First-principles data

r2SCAN+rVV10//rev-vdW-DF2 run on the reaction acac* + H2O* → Hacac* + OH* on Cu(111), Hacac: acetylacetone (enol), acac: acetylacetonate (remark: not checked against measurements) finished: reaction energy (each species adsorbed separately) = 0.00 eV
HSE06 on r2SCAN geometries run on amorphous In-Ga-Zn oxide (In:Ga:Zn = 4:1:1), O atom (bonded to 2 In and 1 Ga; 2.75 Å from the defect) at an O vacancy holding one H (charge -1; as H on metal; the missing O was bonded to 4 In; nearest metals In at 1.6 Å, In at 2.0 Å, In at 2.3 Å, In at 2.7 Å and In at 3.8 Å) (remark: such values missed their lab check; a learned potential made the glass; it may ionize in a larger cell; metals trap two of the electrons, and in HSE06 such forms are almost never as stable as charge +1) finished: quadrupole coupling C_Q of ¹⁷O = 5.75 MHz
HSE06 ΔSCF on r2SCAN+rVV10 geometries run on bare monoclinic-phase HfO2 (-111) substrate, surface Hf atom (bonded to 6 O, and to F of the adsorbate; 1.3 Å below the adsorbate-free surface's top heavy atom; one of 4 alike) beside the adsorbed product of the step WF6 → WF5* + F*, adsorption density 0.76 nm⁻² (remark: its lab check passed, but had no case like this; its calibration, in a metal, may not carry over; the product may have lower forms; less sure for a transition metal in a compound) finished: core-level Hf 4f7/2 binding energy (from the vacuum level of the adsorbate-free surface, calibrated to one measured line) = 21.73 eV
optB88-vdW//rev-vdW-DF2 run on dissociation of adsorbed Si2H6 into adsorbed SiH3SiH2 and H on the Br-covered, Si-terminated TaSi2(10-12) surface (7.9 Br nm⁻²), A = 1.53 nm² (remark: the same calculation in rev-vdW-DF2 missed its lab check on clean surfaces' barriers; the layer has a lower arrangement that the search missed; the saddle has no imaginary mode on a rigid slab; the surface itself rearranges; the layer rearranges into a higher form than its reference, and a lower one may exist; may include a further rebuilding of the surface; DFT didn't follow the whole path; it binds differently on the clean surface; the clean surface's value is doubtful) finished: energy of the transition state less that on the clean surface, both relative to the gas = 1.74 eV
r2SCAN+rVV10 run on α-AlF3(11-20), reaction Al(C2H5)* + F* + C2H6(g) → Al(C2H5)2* + HF(g) at a top Al atom (originally bonded to 5 F), 1.39 nm² cell (remark: not checked against measurements; a state may be metastable) finished: reaction energy of the ligand's uptake = 3.47 eV
LAK on r2SCAN geometries run on amorphous Ga-Zn oxide (Ga:Zn = 5:1), O atom (bonded to 3 Ga and 1 Zn; 3.50 Å from the defect) at interstitial H (charge +1; as a hydroxyl; nearest metals Ga at 2.4 Å, Ga at 2.4 Å, Ga at 2.6 Å, Zn at 2.7 Å and Zn at 3.1 Å) (remark: such values missed their lab check; a learned potential made the glass) finished: quadrupole coupling C_Q of ¹⁷O = 3.77 MHz
DFT-HSE06 run on diamond cubic Si [Fd-3m], Bi on Si's site next to interstitial Si, net spin 1 μB at charge 0 and 0 μB at charge -1 (remark: it has rearranged away from the named sites) finished: transition level above valence band (0/-1) = 0.92 eV, transition level below conduction band (0/-1) = 0.22 eV
ωB97M-V/SMD//B3LYP-D4 with 12 explicit outer waters run on [VF(OH)2(H2O)3](aq), triplet state, octahedral geometry finished: total intrinsic atomic orbital charge on the outer waters = -0.03 e
ωB97M-V//ωB97X-D3(BJ) run on reactant complex (RC) for IrF6 + CH3C(O)OH → Ir(CH3C(O)O)F5 + HF (protolysis, gas phase), spin multiplicity 4 (remark: not checked against measurements; strong spin-orbit coupling is left out) finished: enthalpy at 298 K relative to the separated reactants = -5.0 kJ/mol
HSE06 ΔSCF on r2SCAN+rVV10 geometries run on clean β-Si3N4(10-10) slab, surface Si atom (bonded to 3 N, and to O of the adsorbate; 0.3 Å above the adsorbate-free surface's top heavy atom; one of 2 alike) beside reacted acetic acid (split into C2H3O2 (on Si) and H (on N)), adsorption density 0.76 nm⁻² (remark: its lab check passed, but had no case like this; other products may be lower) finished: core-level Si 2p3/2 binding energy (from the vacuum level of the adsorbate-free surface, calibrated to one measured line) = 108.46 eV, core-level Si 2p3/2 binding-energy shift (relative to the substrate's own line) = 1.02 eV
DFT-HSE06 run on an O vacancy with added NH near the interface of amorphous HfO2 on amorphous Al2O3, 0.1 Å into the amorphous Al2O3 from interface 1 (remark: one site in one model; this method missed its lab check) finished: isotropic Al-27 hyperfine coupling of the atom with the most spin (charge state -1) = 268.3 MHz
DFT-r2SCAN run on WN [Pm-3m], interstitial Br, Br takes a site of N and pushes that atom out, under 1 bar each of HBr and H2, if no compound forms (remark: not checked against measurements; the lowest interstitial has a host atom off its site, which may take a high barrier to reach; in the undisturbed crystal it would dissolve less, bind to vacancies much more strongly and perhaps move faster; the small cell strains the interstitial, raising its energy) finished: log10 of the solubility in Br atoms per host atom (100 °C) = -83.7, log10 of the solubility in Br atoms per host atom (400 °C) = -48.4, log10 of the solubility in Br atoms per host atom (800 °C) = -31.9
HSE06 (partly with r2SCAN force constants) + T-matrix run on zinc-blende Ge0.5Si0.5 [F-43m, No. 216], chromium dopant on a germanium site (Cr_Ge), ordered configuration, charge state 0, spin S = 2/2 (remark: not checked against measurements; leaves out scattering by the defect's spin or reorientation; from a small supercell, whose images affect the defect strongly; the real, disordered material conducts heat much less well) finished: lowest resonant phonon-scattering frequency (sharp or broad, from the scattering phase shifts) = 2.5 THz
optB88-vdW//rev-vdW-DF2 run on SiH3* on Mo(110) at an acac precoverage of 2.3 nm⁻², 1.75 nm² cell, acac: acetylacetonate (remark: the same calculation in rev-vdW-DF2 missed its lab check on clean surfaces; the layer has a lower arrangement that the search missed) finished: formation energy (against SiH4(g) and H2(g)) = -1.66 eV
HSE06 at r2SCAN's lattice run on hexagonal lanthanum oxide, aluminum-zirconium pair (Al_La–Zr_La), charge -1, C1 symmetry, local vibrational mode: the 3rd highest of 4 found about its light atoms, mostly of atoms other than the defect's Al (remark: its lab check passed, but had no case like this) finished: harmonic wavenumber = 664 cm-1
ωB97X-D3(BJ) run on prereaction complex for gas-phase formation of MoO(OH)4 and HCl from MoO(OH)3Cl and H2O by protonolysis, multiplicity: singlet finished: Mo-Cl distance (bond that the reaction breaks) = 2.43 Å, Mo-Cl Mayer bond order (bond that the reaction breaks) = 0.86, H-O distance (bond that the reaction breaks) = 0.97 Å, H-O Mayer bond order (bond that the reaction breaks) = 0.96, Mo-O distance (bond that the reaction forms) = 2.52 Å, Mo-O Mayer bond order (bond that the reaction forms) = 0.26
r2SCAN+rVV10 run on delta-ZnCl2 (100), ligand transfer Cl* + Hacac → acac* + HCl, which hands acac to a top Zn atom (originally bonded to 4 Cl), cell area 1.82 nm² (remark: not checked against measurements) finished: adsorption energy before reaction (negative if bound) = -0.76 eV, reaction energy (from the separated reactants to the adsorbed products, before desorption) = 0.43 eV, reaction energy (from the separated reactants to the separated products, in the surface's lowest form found) = 0.36 eV
ωB97X-D3(BJ) run on the gas-phase abstraction Ti(CH3)Cl3 + OH → Ti(CH2)Cl3 + H2O finished: Hirshfeld charge on the Ti in the first product = 0.43 e, O-H distance (new bond in the second product) = 0.96 Å, O-H Mayer bond order (new bond in the second product) = 1.00, Hirshfeld charge on the O in the second product = -0.33 e
rev-vdW-DF2 run on elementary step CH3N(C)CH2CH(CH3)O* + O* → CH3N(C)CH2C(CH3)O* + OH* on Ni(111) (remark: not checked against measurements) finished: reaction energy (each species adsorbed separately) = 0.56 eV
ωB97M-V//r2SCAN+rVV10 run on MoF6 adsorption complex on hydroxylated wz-ZnO(10-10) (3.0 terminal OH/nm², 3.0 bridging OH/nm², 3.0 H2O/nm²), coverage 0.75 per nm², reacted: MoOF6 (with O from the surface, on Zn) (remark: not checked against measurements; other products may be lower) finished: reactive adsorption energy from the gas (negative if exothermic) = -2.58 eV
r2SCAN-D4//ωB97X-D3(BJ) run on gas-phase abstraction pathway from SiH2I2 + O to SiHI2 + OH finished: reaction enthalpy at 298 K = -90.4 kJ/mol
DFT-r2SCAN run on amorphous Al2O3 with one added Pt atom, cell average, taking the minimum-energy configuration from each cell (remark: not checked against measurements; a learned potential made the glass; inside a band) finished: transition level above valence band (+3/+2) = -0.20 eV
rev-vdW-DF2//r2SCAN+rVV10 run on (110) surface of germanium with every outermost atom terminated by a single hydrogen atom, etch step (*Ge)(*GeH)2Ge• + PF5(g) → (*Ge)(*GeH)2GeF + PF4(g) (the dangling bond taking F from PF5), in-plane cell area of 1.36 nm² (remark: r2SCAN+rVV10 missed its lab check on barriers; semilocal DFT tends to lower or remove radicals' barriers) finished: transition-state energy (relative to the separated reactants) = 0.37 eV, reverse barrier (from the adsorbed products) = 0.17 eV
HISS run on O vacancy near the interface of SiO2 on Si0.5Ge0.5(001) strained to Si, 0.9 Å into the Si0.5Ge0.5 from interface 1, total charge 0, reaction: Si-Si + HF → Si-F + H-Si (remark: one path at one site in one model; not checked against measurements) finished: energy of the transition state relative to the neutral site alone and HF in the gas = 0.97 eV, energy of the final state relative to the neutral site alone and HF in the gas = -1.71 eV